First-principles data

Within r²SCAN+rVV10, a single adsorbed platinum atom on (0001)-oriented ruthenium strained 1.5% in biaxial tension is found to have a distance to the nearest Ru atom (at its lowest site) of 2.51 Å, a height above the clean surface's outermost atom (at its lowest site) of 1.84 Å, a Bader charge (at its lowest site) of -0.42 e, a magnitude of its Hirshfeld spin moment (at its lowest site) of 0.00 μB and an energy in the hcp hollow less that in the fcc hollow of -0.337 eV.